DFT results

Crystal, Symmetry, System, Functional, Remark, Directional harmonic mean hole mass ⟨1/mh*⟩⁻¹ [m₀]
SiH8, "I-4m2, no. 119", at a pressure of 1 GPa, r²SCAN+D3(BJ), -, 2.164
nitrogen, "C2/m, no. 12", at a pressure of 2 GPa, HLE16, doubtful, 5.299
chlorine, "Cmce, no. 64", at a pressure of 1.5 GPa, HSE06+D3, doubtful, 1.562
In5PAs4, Imm2, -, DFT (r2SCAN), doubtful: the gap is so narrow that the bands may be inverted, 0.059
Ge2SeTe, -, sheet, DFT (r2SCAN), -, 0.101
Cd4PbSe5, "Imm2, no. 44", under uniaxial strain of -1.5% in the [001] direction, TM, -, 2.685
MoWO6, "R3m, no. 160", -, vdW-DF-C09, -, 1.582
InHg2LiS4, "Pmn21, no. 31", -, DFT (PBEsol), -, 0.448